Computed values

At the r2SCAN+rVV10 level, the reaction AlMe3 → AlMe2* + Me* (dissociative adsorption) on bare Cu2O(111) (lateral cell size 1.24 nm²) (remark: the reference surface relaxed to a lower form) shows a length of the new Al-O bond in the product of 1.87 Å and a length of the new C-Cu bond in the product of 1.90 Å.